ZnGa3Si4 in Imm2; PET-OMAD-S (machine-learned potential); formation energy 0.24 eV per atom
CaYSn2 in Amm2; TPSS; density of states within about 0.2 eV of the Fermi energy 0.625 states/eV per atom; average vF 3.910 10⁵ m/s
BaMgSe2 in P63/mmc; DFT (LDA); hole eff. mass (directional harmonic avg.) 0.309 m0
CaAg2S2 in I4/mmm; SevenNet-0 (machine-learned potential); formation energy -0.71 eV per atom
ordered Mg0.75Hg0.25S0.25Se0.75 in Amm2; DFT (r2SCAN); hole eff. mass (directional harmonic avg.) 0.439 m0; maximum zone-centre phonon frequency ω_max of the modelled cell 329.6 1/cm
In2Al3N4As in R3m; DFT (r2SCAN) (remark: without LO-TO splitting); maximum zone-center phonon frequency (no LO-TO splitting) 782 1/cm
LaMgPtGe2 in I-4m2; hybrid DFT (HSE06); V/N 19.9 Å3/atom
GaSiSb in P-3m1; SevenNet-l3i5 (machine-learned potential); formation energy 0.02 eV per atom